Computed values

When a Ge vacancy near the GeO₂/Ge(001) interface (0.9 Å into the Ge from interface 1, at a site bonded to 2 Ge + 2 O) is calculated with DFT-HSE06 (remark: one site in one model; a metastable level; includes a wider rearrangement of the stack; the carrier is trapped on other atoms nearby; not converged with the cell's size; this method missed its lab check), the defect level (-1/-2) above EV of germanium is 0.34 eV, the distance of the (-1/-2) trap level below EC of Ge is 0.32 eV, the Fermi level above the amorphous GeO₂ VBM at which charge states -1 and -2 have equal formation energy is 3.89 eV and the (-1/-2) charge transition level below the CBM of amorphous GeO₂ is 1.29 eV.